Relaxed structures from a DFT study of S on O's site near the interface of amorphous HfO2 on monolayer MoS2

They can include metastable forms and reference structures, such as a clean host or a free molecule. Learned potentials proposed many of the starting structures, and made any amorphous part.

A periodic cell (H8Hf46Mo16O95S33, charge +3, net moment 1 μB), relaxed in r2SCAN+rVV10:
198
Lattice="12.6898 0 0 0 10.9897 0 0 0 19.6023" pbc="T T T"
S 7.924 1.27 1.536
S 11.136 1.27 1.499
S 0.071 4.024 1.504
S 9.547 4.012 1.51
S 11.144 6.754 1.489
S 0.072 9.493 1.495
S 9.547 9.524 1.537
S 1.686 1.249 1.551
S 4.808 1.262 1.62
S 3.245 4.029 1.593
S 6.354 4.029 1.575
S 1.663 6.767 1.556
S 4.785 6.791 1.642
S 7.932 6.775 1.551
S 3.259 9.511 1.604
S 6.368 9.517 1.618
Mo 0.023 0.329 3.048
Mo 11.155 3.111 3.049
Mo 11.164 8.589 3.042
Mo 9.546 0.37 3.061
Mo 1.635 3.117 3.097
Mo 7.968 3.108 3.08
Mo 0.042 5.848 3.064
Mo 6.387 5.853 3.145
Mo 9.552 5.853 3.055
Mo 1.637 8.595 3.107
Mo 7.973 8.595 3.117
Mo 3.234 0.339 3.163
Mo 6.388 0.36 3.16
Mo 4.801 3.098 3.163
Mo 3.214 5.849 3.158
Mo 4.801 8.596 3.193
S 1.579 1.262 4.611
S 11.126 1.282 4.597
S 0.027 4.029 4.62
S 9.577 4.027 4.613
S 11.134 6.76 4.588
S 0.031 9.507 4.612
S 9.598 9.509 4.602
S 4.804 1.27 4.729
S 7.999 1.297 4.654
S 3.197 4.009 4.704
S 6.419 4.014 4.685
S 4.809 6.747 4.725
S 1.595 6.763 4.667
S 8.006 6.762 4.663
S 3.188 9.496 4.717
S 6.42 9.512 4.723
H 8.974 10.132 6.696
H 8.918 3.458 7.119
H 11.119 7.517 7.061
O 2.376 2.104 7.173
O 11.792 10.727 7.219
O 11.943 2.65 7.296
O 9.043 10.852 7.333
H 6.202 5.51 7.383
O 12.035 7.602 7.353
Hf 10.62 1.254 7.54
O 6.621 6.382 7.495
O 1.5 4.84 7.565
O 3.54 6.706 7.59
O 5.23 3.958 7.751
O 4.212 9.883 7.801
O 8.846 2.88 7.899
O 1.81 9.865 7.929
O 5.068 1.174 8.246
Hf 3.498 4.808 8.238
Hf 3 0.603 8.298
Hf 0.924 2.933 8.29
O 10.939 5.091 8.297
Hf 12.564 9.377 8.38
Hf 0.026 5.914 8.535
O 7.463 9.046 8.467
Hf 6.486 2.671 8.637
Hf 3.157 8.304 8.605
Hf 5.883 10.29 8.827
O 1.205 7.603 9.047
O 7.398 0.749 9.245
Hf 7.103 7.107 9.219
O 0.921 1.198 9.262
O 10.369 0.782 9.433
O 9.02 6.524 9.373
O 10.606 8.921 9.382
Hf 8.996 10.128 9.401
O 2.881 3.258 9.538
O 7.378 4.486 9.531
Hf 9.516 4.496 9.539
O 5.19 8.149 9.549
O 0.506 4.336 9.865
O 3.591 5.621 10.131
O 3.042 0.256 10.303
O 0.349 9.786 10.333
O 12.113 6.623 10.43
O 5.849 2.622 10.51
O 11.011 3.266 10.507
O 2.957 8.376 10.757
O 8.346 8.611 10.839
O 5.671 10.644 10.765
Hf 10.119 7.429 10.901
O 8.428 2.729 11.022
O 6.404 6.29 11.072
Hf 1.044 0.604 11.152
Hf 0.786 8.029 11.163
O 8.77 0.02 11.32
Hf 10.185 1.67 11.289
O 10.153 5.41 11.324
Hf 4.524 7.036 11.257
Hf 6.988 1.131 11.411
Hf 2.841 4.046 11.403
Hf 6.762 4.24 11.528
Hf 12.1 4.744 11.566
Hf 3.913 10.241 11.815
O 1.414 5.483 11.967
O 1.689 2.367 12.082
O 11.549 8.379 12.077
O 11.915 0.839 12.165
O 4.778 4.299 12.261
O 5.125 8.66 12.485
O 1.944 10.325 12.481
Hf 8.138 9.366 12.745
O 8.131 4.73 13.035
O 9.196 7.463 12.977
O 4.387 0.657 13.06
O 6.733 2.503 13.067
O 3.663 6.578 13.103
O 1.414 7.96 13.06
O 7.005 10.95 13.176
O 9.707 1.822 13.304
O 12.191 3.592 13.299
O 12.061 6.187 13.529
O 9.822 9.891 13.55
O 2.664 4.093 13.691
Hf 1.678 6.156 13.951
Hf 10.986 8.077 13.999
Hf 11.067 0.45 14.079
Hf 1.222 2.654 14.12
O 5.964 6.007 14.168
Hf 8.383 3.056 14.274
Hf 4.913 7.775 14.3
Hf 5.746 0.956 14.431
Hf 4.53 4.547 14.386
Hf 8 6.351 14.379
O 7.11 8.368 14.399
Hf 1.494 9.584 14.362
O 12.177 9.75 14.45
O 1.65 0.656 14.688
O 3.394 9.038 14.865
Hf 11.448 4.815 14.95
O 4.629 2.594 15.121
O 10.041 6.309 15.12
O 12.299 1.771 15.327
O 0.78 4.609 15.26
O 3.317 5.97 15.438
O 0.838 7.544 15.411
O 10.118 3.361 15.547
O 7.797 4.6 15.504
O 7.393 1.823 15.561
O 5.592 10.33 15.641
O 10.045 0.516 15.789
O 10.086 8.677 15.914
O 2.034 2.706 16.23
O 5.164 7.805 16.346
O 7.827 6.96 16.466
Hf 6.977 8.872 16.542
O 5.203 4.592 16.569
O 1.573 9.823 16.592
Hf 1.09 0.859 16.722
Hf 3.869 9.643 16.795
O 11.714 5.452 16.917
Hf 10.892 2.056 16.973
O 3.3 0.636 17.085
Hf 4.088 2.629 17.092
Hf 10.225 6.949 17.141
O 7.997 10.473 17.144
Hf 1.064 4.287 17.254
Hf 7.142 5.09 17.317
Hf 0.935 7.959 17.302
Hf 10.137 10.153 17.324
Hf 3.788 6.141 17.402
O 11.94 0.196 17.46
Hf 7.545 1.523 17.522
O 12.553 2.816 17.83
O 1.617 6.144 17.832
O 3.052 8.091 17.814
O 5.622 1.7 17.949
O 11.721 8.183 17.871
O 7.802 3.415 18.048
O 3.093 4.214 17.973
O 5.588 9.427 18.131
O 9.555 1.217 18.204
O 9.038 5.687 18.306
O 9.081 8.454 18.256
O 5.647 6.146 18.503
H 5.807 10.216 18.643
H 9.38 4.904 18.756
H 5.834 6.944 19.013
S 2.365 0.981 19.147
H 8.919 8.295 19.192

A periodic cell (H8Hf46Mo16O95S33, charge +4), relaxed in r2SCAN+rVV10:
198
Lattice="12.6898 0 0 0 10.9897 0 0 0 19.6023" pbc="T T T"
S 7.692 1.403 1.522
S 6.11 4.138 1.54
S 9.318 4.131 1.536
S 1.387 6.898 1.543
S 7.702 6.889 1.515
S 10.908 6.884 1.502
S 9.318 9.691 1.514
S 12.503 9.653 1.51
S 1.397 1.373 1.602
S 4.526 1.402 1.573
S 10.882 1.406 1.575
S 2.956 4.138 1.582
S 12.496 4.168 1.578
S 4.518 6.91 1.562
S 2.978 9.658 1.553
S 6.115 9.667 1.564
Mo 10.906 8.726 3.044
Mo 2.97 0.474 3.148
Mo 6.124 0.496 3.114
Mo 9.282 0.498 3.094
Mo 12.467 0.468 3.11
Mo 1.376 3.229 3.14
Mo 4.546 3.23 3.129
Mo 7.713 3.238 3.079
Mo 10.896 3.244 3.115
Mo 2.961 5.98 3.12
Mo 6.127 5.981 3.084
Mo 9.301 5.983 3.059
Mo 12.487 5.997 3.102
Mo 1.387 8.726 3.089
Mo 4.547 8.731 3.116
Mo 7.718 8.729 3.062
S 9.293 4.17 4.643
S 7.724 6.905 4.621
S 10.865 6.906 4.607
S 9.312 9.616 4.588
S 12.479 9.61 4.622
S 1.344 1.375 4.675
S 4.553 1.402 4.698
S 7.705 1.421 4.658
S 10.858 1.399 4.663
S 2.974 4.154 4.696
S 6.149 4.163 4.652
S 12.474 4.177 4.674
S 1.381 6.906 4.669
S 4.564 6.893 4.663
S 2.959 9.621 4.682
S 6.153 9.638 4.663
H 8.983 10.176 6.673
H 11.299 7.467 6.867
H 8.978 3.39 7.082
O 2.481 2.072 7.191
O 11.856 10.73 7.245
O 12.01 2.635 7.322
O 12.15 7.558 7.318
H 6.25 5.416 7.372
O 9.106 10.848 7.356
Hf 10.678 1.253 7.542
O 6.657 6.287 7.527
O 1.577 4.789 7.564
O 3.627 6.64 7.603
O 5.312 3.893 7.777
O 4.282 9.84 7.791
O 8.936 2.836 7.883
O 1.878 9.824 7.931
Hf 3.572 4.746 8.216
Hf 3.071 0.562 8.293
O 5.143 1.118 8.266
Hf 1.007 2.882 8.273
O 11.016 5.058 8.276
Hf 12.627 9.342 8.325
O 7.529 9.025 8.422
Hf 0.11 5.871 8.493
Hf 6.56 2.602 8.629
Hf 3.231 8.258 8.567
Hf 5.947 10.245 8.816
O 1.289 7.549 9.03
Hf 7.162 7.112 9.172
O 7.478 0.699 9.289
O 1.003 1.149 9.261
O 9.056 6.438 9.322
O 10.663 8.864 9.337
Hf 9.071 10.104 9.376
O 10.417 0.764 9.467
O 2.959 3.195 9.544
Hf 9.616 4.426 9.491
O 5.265 8.111 9.535
O 7.505 4.317 9.561
O 0.556 4.275 9.838
O 3.647 5.556 10.131
O 3.116 0.225 10.323
O 0.391 9.747 10.3
O 12.203 6.571 10.409
O 5.936 2.543 10.531
O 11.067 3.181 10.546
O 3.037 8.325 10.72
Hf 10.161 7.362 10.785
O 8.394 8.556 10.786
O 5.74 10.572 10.769
O 6.472 6.206 11.009
Hf 1.133 0.538 11.131
Hf 0.885 7.998 11.088
O 8.506 2.615 11.199
Hf 4.605 6.977 11.215
O 10.233 5.362 11.271
Hf 7.059 1.055 11.422
Hf 10.261 1.58 11.351
Hf 2.926 3.977 11.375
O 8.86 10.921 11.351
Hf 6.842 4.172 11.509
Hf 12.173 4.689 11.518
Hf 3.993 10.17 11.81
O 1.481 5.367 11.97
O 11.586 8.329 11.999
O 1.698 2.332 12.068
O 12.013 0.745 12.245
O 4.85 4.208 12.253
O 2.003 10.201 12.441
O 5.192 8.579 12.472
Hf 8.194 9.283 12.71
O 9.23 7.393 12.89
O 8.22 4.661 13.015
O 1.496 7.855 12.995
O 4.461 0.521 13.131
O 6.772 2.425 13.146
O 3.738 6.503 13.069
O 7.084 10.869 13.183
O 12.226 3.608 13.338
O 9.828 1.673 13.458
O 12.134 6.181 13.522
O 9.862 9.822 13.621
O 2.732 4.007 13.716
Hf 11.026 8.001 13.826
Hf 1.814 6.071 13.916
Hf 11.202 0.288 14.107
Hf 1.219 2.654 14.061
O 6.029 5.917 14.122
Hf 8.439 2.978 14.242
Hf 8.043 6.262 14.341
Hf 4.986 7.689 14.29
Hf 1.591 9.423 14.311
Hf 4.627 4.444 14.356
O 7.157 8.255 14.354
O 12.245 9.536 14.428
Hf 5.852 0.869 14.456
O 1.677 0.59 14.55
O 3.507 9.042 14.888
Hf 11.547 4.922 14.98
O 4.707 2.497 15.111
O 10.073 6.393 15.088
O 0.85 4.585 15.318
O 12.404 1.77 15.395
O 3.444 5.896 15.413
O 1.104 7.469 15.352
O 7.859 4.492 15.478
O 7.574 1.705 15.635
O 10.225 3.416 15.564
O 5.787 10.256 15.697
O 10.637 0.186 16.076
O 9.385 8.783 16.114
O 2.114 2.674 16.288
O 5.272 7.711 16.319
Hf 1.445 0.731 16.524
O 5.302 4.489 16.533
O 7.849 6.795 16.455
Hf 7.178 8.785 16.528
O 1.396 9.739 16.553
Hf 10.906 2.057 16.848
O 11.901 5.951 16.806
Hf 4.077 9.569 16.833
O 3.391 0.533 17.102
Hf 4.195 2.636 17.063
Hf 10.095 7.026 17.108
Hf 0.821 7.829 17.212
Hf 1.232 4.314 17.31
Hf 7.213 4.984 17.318
Hf 3.906 6.175 17.375
O 7.938 10.45 17.475
Hf 7.555 1.497 17.632
O 11.541 8.511 17.638
Hf 9.923 10.056 17.608
O 3.03 8.07 17.67
O 1.722 6.116 17.859
O 12.68 1.117 18.05
O 5.641 1.704 17.981
O 12.058 3.485 17.971
O 3.218 4.211 17.955
O 7.915 3.352 18.108
O 5.709 9.194 18.137
O 9.686 1.159 18.151
O 9.176 5.564 18.204
O 8.934 8.268 18.442
O 5.722 6.044 18.477
H 9.544 4.857 18.751
H 5.976 9.822 18.822
S 0.236 2.441 18.994
H 5.929 6.755 19.1
H 8.709 7.972 19.332

A periodic cell (H8Hf46Mo16O95S33, charge +3, net moment 1 μB), relaxed in r2SCAN+rVV10:
198
Lattice="12.6898 0 0 0 10.9897 0 0 0 19.6023" pbc="T T T"
S 7.786 1.311 1.547
S 11.002 1.315 1.543
S 9.411 4.045 1.537
S 12.613 4.05 1.549
S 7.794 6.812 1.545
S 11.005 6.79 1.509
S 9.405 9.572 1.542
S 12.617 9.551 1.521
S 1.504 1.31 1.587
S 4.651 1.312 1.629
S 3.078 4.051 1.619
S 6.211 4.061 1.577
S 1.507 6.798 1.57
S 4.63 6.823 1.626
S 3.092 9.557 1.605
S 6.217 9.566 1.612
Mo 9.397 0.407 3.083
Mo 12.578 0.38 3.098
Mo 1.48 3.138 3.15
Mo 7.82 3.148 3.095
Mo 11.004 3.152 3.094
Mo 6.24 5.894 3.133
Mo 9.403 5.894 3.068
Mo 12.585 5.886 3.093
Mo 1.488 8.629 3.119
Mo 7.822 8.635 3.109
Mo 11.015 8.63 3.055
Mo 3.066 0.39 3.168
Mo 6.236 0.401 3.161
Mo 4.656 3.14 3.173
Mo 3.066 5.886 3.164
Mo 4.651 8.638 3.178
S 10.97 1.314 4.635
S 9.415 4.075 4.639
S 10.978 6.804 4.606
S 9.438 9.538 4.603
S 12.575 9.533 4.629
S 1.438 1.291 4.673
S 4.653 1.308 4.731
S 7.84 1.333 4.668
S 3.065 4.054 4.723
S 6.272 4.065 4.686
S 12.566 4.074 4.661
S 1.458 6.802 4.682
S 4.669 6.794 4.713
S 7.849 6.808 4.658
S 3.047 9.536 4.712
S 6.266 9.549 4.713
H 8.974 10.116 6.689
H 11.165 7.472 7.026
H 8.935 3.416 7.11
O 2.409 2.067 7.179
O 11.815 10.692 7.232
O 11.977 2.609 7.296
O 12.071 7.558 7.35
O 9.063 10.823 7.339
H 6.223 5.455 7.384
Hf 10.644 1.222 7.533
O 6.63 6.333 7.499
O 1.518 4.793 7.561
O 3.557 6.661 7.575
O 5.257 3.91 7.743
O 4.235 9.834 7.797
O 8.871 2.844 7.896
O 1.833 9.817 7.93
O 5.095 1.126 8.237
Hf 3.521 4.761 8.212
Hf 3.026 0.556 8.29
Hf 0.954 2.887 8.292
O 10.973 5.042 8.298
Hf 12.588 9.334 8.38
Hf 0.054 5.872 8.527
O 7.488 9.004 8.459
Hf 6.511 2.623 8.628
Hf 3.181 8.254 8.6
Hf 5.907 10.245 8.818
O 1.233 7.554 9.05
O 7.422 0.705 9.244
Hf 7.127 7.067 9.211
O 0.948 1.149 9.258
O 10.388 0.745 9.431
O 9.045 6.479 9.364
O 10.63 8.88 9.38
Hf 9.023 10.089 9.393
O 2.915 3.214 9.524
O 7.402 4.44 9.525
Hf 9.54 4.452 9.53
O 5.213 8.101 9.544
O 0.557 4.294 9.879
O 3.6 5.587 10.104
O 3.068 0.211 10.296
O 0.375 9.735 10.334
O 12.129 6.581 10.418
O 5.875 2.576 10.502
O 11.04 3.227 10.497
O 2.983 8.33 10.759
O 8.369 8.567 10.832
O 5.696 10.601 10.758
Hf 10.142 7.386 10.893
O 8.455 2.688 11.018
Hf 1.069 0.553 11.146
O 6.431 6.244 11.064
Hf 4.547 6.977 11.244
Hf 0.813 7.973 11.161
Hf 10.211 1.632 11.279
O 10.172 5.367 11.32
O 8.797 10.965 11.317
Hf 7.015 1.086 11.402
Hf 2.835 4.02 11.37
Hf 6.785 4.194 11.513
Hf 12.12 4.708 11.557
Hf 3.939 10.184 11.799
O 1.43 5.478 11.956
O 1.708 2.327 12.064
O 11.575 8.33 12.075
O 11.939 0.796 12.159
O 4.788 4.272 12.229
O 5.166 8.608 12.464
O 1.973 10.28 12.476
Hf 8.163 9.322 12.735
O 8.153 4.682 13.029
O 9.224 7.418 12.971
O 4.402 0.582 13.07
O 6.747 2.459 13.059
O 3.692 6.538 13.102
O 1.436 7.921 13.063
O 7.031 10.906 13.171
O 9.726 1.778 13.297
O 12.214 3.555 13.285
O 12.086 6.147 13.533
O 9.847 9.846 13.546
O 2.674 4.063 13.658
Hf 1.699 6.119 13.951
Hf 11.013 8.033 13.995
Hf 11.086 0.405 14.065
Hf 1.249 2.617 14.098
O 5.99 5.955 14.162
Hf 8.397 3.007 14.267
Hf 4.545 4.498 14.346
Hf 4.96 7.729 14.273
Hf 5.766 0.908 14.426
Hf 8.03 6.299 14.369
O 7.142 8.314 14.389
Hf 1.524 9.544 14.355
O 12.206 9.71 14.452
O 1.67 0.62 14.667
Hf 11.468 4.763 14.942
O 3.421 8.96 14.851
O 4.655 2.561 15.087
O 10.067 6.263 15.117
O 12.31 1.746 15.303
O 0.8 4.561 15.252
O 3.334 5.895 15.439
O 0.858 7.508 15.412
O 10.129 3.315 15.537
O 7.813 4.554 15.5
O 7.413 1.775 15.56
O 5.626 10.268 15.63
O 10.069 0.481 15.782
O 10.098 8.632 15.911
O 2.086 2.666 16.204
O 5.191 7.754 16.328
O 7.857 6.909 16.46
Hf 7.026 8.825 16.531
O 5.225 4.53 16.585
O 1.638 9.789 16.585
Hf 1.071 0.829 16.679
Hf 3.922 9.506 16.777
O 11.717 5.365 16.919
O 3.451 0.576 17.011
Hf 10.903 2.019 16.962
Hf 4.151 2.677 17.09
Hf 10.248 6.898 17.139
O 8.022 10.434 17.134
Hf 1.087 4.23 17.242
Hf 7.18 5.049 17.32
Hf 0.959 7.927 17.301
Hf 10.153 10.112 17.316
O 11.963 0.138 17.432
Hf 3.802 6.085 17.404
Hf 7.571 1.485 17.524
O 12.613 2.714 17.803
O 1.614 6.101 17.802
O 3.081 8.018 17.833
O 5.658 1.713 17.947
O 11.746 8.122 17.859
O 7.868 3.375 18.027
O 3.1 4.198 17.992
O 5.642 9.333 18.12
O 9.585 1.165 18.198
O 9.108 8.413 18.25
O 9.054 5.659 18.319
O 5.665 6.092 18.496
S 2.75 0.854 18.614
H 5.858 10.08 18.693
H 9.395 4.883 18.782
H 5.85 6.872 19.035
H 8.935 8.261 19.184

A periodic cell (H8Hf46Mo16O95S33, charge +3, net moment 1 μB), relaxed in r2SCAN+rVV10:
198
Lattice="12.6898 0 0 0 10.9897 0 0 0 19.6023" pbc="T T T"
S 7.795 6.891 1.548
S 11.01 6.866 1.529
S 12.621 9.639 1.536
S 9.409 9.657 1.547
S 4.636 1.401 1.632
S 7.789 1.397 1.557
S 11.011 1.404 1.574
S 3.064 4.135 1.639
S 6.209 4.141 1.586
S 9.415 4.125 1.558
S 12.616 4.134 1.613
S 1.502 6.879 1.592
S 4.627 6.905 1.627
S 3.088 9.651 1.615
S 6.215 9.654 1.608
S 1.526 1.397 1.669
Mo 9.395 0.488 3.097
Mo 12.58 0.467 3.126
Mo 7.819 3.231 3.11
Mo 11.005 3.233 3.131
Mo 6.238 5.977 3.138
Mo 9.398 5.975 3.082
Mo 12.586 5.977 3.131
Mo 1.486 8.713 3.131
Mo 7.82 8.72 3.107
Mo 11.016 8.713 3.066
Mo 3.083 0.468 3.209
Mo 6.234 0.488 3.161
Mo 1.477 3.225 3.2
Mo 4.654 3.231 3.184
Mo 3.071 5.97 3.18
Mo 4.653 8.723 3.177
S 10.966 6.894 4.625
S 9.432 9.616 4.608
S 12.576 9.608 4.646
S 1.439 1.364 4.721
S 4.669 1.4 4.75
S 7.834 1.411 4.678
S 10.962 1.389 4.663
S 6.269 4.153 4.697
S 9.404 4.162 4.662
S 12.558 4.164 4.713
S 1.468 6.892 4.707
S 4.675 6.885 4.722
S 7.841 6.897 4.664
S 3.056 9.607 4.73
S 6.267 9.634 4.714
S 3.078 4.148 4.752
H 8.97 10.138 6.694
H 11.154 7.488 7.028
H 8.937 3.425 7.114
O 2.444 2.113 7.211
O 11.8 10.712 7.228
O 11.974 2.624 7.313
O 12.061 7.575 7.347
O 9.054 10.84 7.349
H 6.214 5.455 7.388
Hf 10.634 1.244 7.541
O 6.637 6.326 7.5
O 1.52 4.809 7.575
O 3.566 6.65 7.615
O 5.254 3.91 7.764
O 4.235 9.846 7.79
O 8.877 2.849 7.896
O 1.83 9.838 7.919
O 5.099 1.129 8.246
Hf 3.517 4.749 8.245
Hf 3.03 0.575 8.296
Hf 0.952 2.903 8.303
O 10.956 5.066 8.283
Hf 12.584 9.354 8.362
Hf 0.046 5.884 8.525
O 7.494 9.007 8.456
Hf 6.515 2.626 8.631
Hf 3.176 8.27 8.587
Hf 5.907 10.243 8.815
O 1.225 7.575 9.039
Hf 7.129 7.072 9.205
O 7.42 0.705 9.255
O 0.95 1.155 9.256
O 10.384 0.749 9.439
O 9.044 6.485 9.367
O 10.631 8.882 9.379
Hf 9.024 10.094 9.395
O 7.415 4.429 9.529
Hf 9.548 4.462 9.527
O 5.221 8.116 9.534
O 2.895 3.216 9.57
O 0.499 4.298 9.848
O 3.631 5.557 10.148
O 3.07 0.222 10.303
O 0.359 9.762 10.318
O 12.153 6.585 10.432
O 5.874 2.576 10.505
O 11.025 3.224 10.515
O 2.986 8.339 10.731
O 8.37 8.566 10.834
O 5.691 10.59 10.758
Hf 10.149 7.392 10.886
O 8.446 2.675 11.046
Hf 1.08 0.568 11.143
O 6.428 6.242 11.054
Hf 0.813 8.014 11.14
Hf 4.555 7.002 11.23
Hf 10.203 1.625 11.29
O 10.186 5.377 11.314
O 8.791 10.962 11.323
Hf 7.007 1.08 11.402
Hf 2.905 3.985 11.429
Hf 6.793 4.195 11.518
Hf 12.13 4.7 11.557
Hf 3.942 10.194 11.81
O 1.446 5.377 11.977
O 1.723 2.312 12.097
O 11.579 8.332 12.077
O 11.946 0.793 12.162
O 4.828 4.218 12.283
O 5.135 8.607 12.49
O 1.956 10.243 12.453
Hf 8.161 9.313 12.736
O 8.163 4.681 13.02
O 9.214 7.413 12.97
O 1.458 7.879 13.031
O 4.402 0.604 13.064
O 6.752 2.446 13.075
O 3.688 6.507 13.06
O 7.021 10.888 13.167
O 9.747 1.765 13.315
O 12.228 3.554 13.31
O 12.098 6.144 13.534
O 9.857 9.837 13.525
O 2.712 4.022 13.725
Hf 1.727 6.079 13.936
Hf 10.993 8.018 13.989
Hf 11.115 0.375 14.052
Hf 1.238 2.608 14.124
O 6 5.957 14.133
Hf 8.403 3.005 14.247
Hf 4.907 7.694 14.293
Hf 1.528 9.484 14.328
Hf 5.78 0.898 14.423
Hf 4.588 4.483 14.399
Hf 8.023 6.298 14.372
O 7.123 8.319 14.4
O 12.207 9.673 14.467
O 1.652 0.579 14.652
O 3.435 9.02 14.866
Hf 11.504 4.786 14.953
O 4.639 2.511 15.139
O 10.067 6.252 15.111
O 12.307 1.733 15.342
O 0.835 4.56 15.288
O 3.394 5.963 15.399
O 0.922 7.473 15.386
O 10.14 3.342 15.518
O 7.831 4.544 15.484
O 7.428 1.759 15.558
O 10.041 0.426 15.747
O 5.608 10.316 15.679
O 10.071 8.618 15.895
O 1.996 2.613 16.24
O 5.189 7.738 16.335
O 5.281 4.579 16.511
O 7.865 6.897 16.472
Hf 6.998 8.795 16.529
O 1.589 9.726 16.571
Hf 1.134 0.713 16.663
Hf 3.897 9.625 16.816
Hf 10.788 1.961 16.875
O 11.796 5.504 16.9
Hf 4.07 2.494 17.073
Hf 10.251 6.905 17.131
O 8.029 10.377 17.139
O 3.226 0.564 17.248
Hf 1.144 4.255 17.302
Hf 7.194 5.005 17.311
Hf 0.967 7.867 17.277
Hf 10.176 10.064 17.326
O 11.955 0.189 17.427
Hf 3.888 6.112 17.372
Hf 7.529 1.418 17.517
O 1.71 6.073 17.829
O 3.08 8.046 17.793
O 11.753 8.208 17.807
O 5.616 1.63 17.949
O 12.234 3.039 17.934
O 3.191 4.154 17.891
O 7.858 3.308 17.999
O 5.615 9.331 18.128
O 9.554 1.103 18.174
O 9.095 5.604 18.283
O 9.159 8.39 18.296
O 5.705 6.057 18.506
H 5.852 10.049 18.727
H 9.453 4.846 18.762
S 0.704 2.23 18.961
H 5.897 6.786 19.109
H 9.011 8.231 19.233
